SbInO3 [Cm]; OFR2; conduction-band effective mass 0.45 m_0
orthorhombic hafnium zirconium selenide (HfZrSe10) [No. 38], biaxially strained by -3.6% in the (001) plane, cell otherwise fixed; HSE06+D3(BJ); strain energy per atom 31.16 meV/atom; mean in-plane stress σ_∥ (positive = tensile) -6.079 GPa
tetragonal intermetallic Nb2Co3 [No. 139], in the Nb2Ru3 lattice; GGA-PBEsol; density of electronic states g(E) within roughly 0.2 eV on either side of the Fermi level 0.909 states/eV per atom; spin polarisation near the Fermi level 17.79 %; maximum site-projected spin moment 1.447 μ_B
tetragonal Cs2Sr2PAs [No. 99], biaxial ε_∥ = -2.25%, (001) plane; rMS-RPBEl; strain energy per atom 4.515 meV/atom; mean in-plane stress σ_∥ (positive = tensile) -0.746 GPa
monoclinic silver copper tin telluride (AgCuSnTe3) [No. 11], [100] axis strained uniaxially by -1.6%; r²SCAN; density of electronic states g(E) within roughly 0.4 eV on either side of the Fermi level 0.440 states/eV per atom; strain energy per atom 1.349 meV/atom; σ_uniaxial (tensile > 0) -0.955 GPa
N2S7 [P-1]; PBE0; calculated electronic band gap 3.7 eV
LaOs2Hg2C [P4/mmm]; HSE; stiffness matrix element C33 212.6 GPa; stiffness matrix element C44 78.25 GPa; Poisson's ratio ν_H in the Hill approximation 0.285; polycrystalline longitudinal elastic wave velocity v_l 4.495 km s⁻¹; isotropic aggregate V_S 2.466 km s⁻¹; θ_D from elastic constants 311.8 K
hexagonal iron tin telluride (Fe3SnTe2) [No. 194]; HSE; calculated electronic band gap 0.0 eV
tetragonal Rb2MoBr5I [No. 107]; GGA-PBEsol; E_f -1.2 eV atom⁻¹
tetragonal Sc5SiTe4 [No. 87]; r²SCAN+D3(BJ)-ATM+SOC; calculated electronic band gap 0.0 eV
rhombohedral rhenium boride (ReB3) [No. 166]; GGA-PBEsol; incompressibility 297 GPa
cubic intermetallic Cr6NiPt [No. 200]; r²SCAN+rVV10 (remark: doubtful: a missing or small moment may come from starting with too little spin, or none); E_f 0.2 eV atom⁻¹
trigonal intermetallic PdNi8CuSn2 [No. 156]; MACE-MPA-0 (machine-learned potential); E_f 0.0 eV atom⁻¹
monoclinic C31H19N3 [No. 9], biaxially strained by -1.5% in the (001) plane, cell otherwise fixed; PET-OMAD-S+D3(BJ) (machine-learned potential); strain energy per atom 0.324 meV/atom; mean in-plane stress σ_∥ (positive = tensile) -0.430 GPa
NiAgPd2Au2 [P3m1]; MACE-MPA-0 (machine-learned potential); lowest zone-centre optic mode frequency (negative when imaginary) 47.66 cm⁻¹
orthorhombic intermetallic MoCu [No. 51], in the MoIr lattice; WC; density of electronic states g(E) within roughly 0.2 eV on either side of the Fermi level 0.778 states/eV per atom; average Fermi velocity 3.749 10⁵ m/s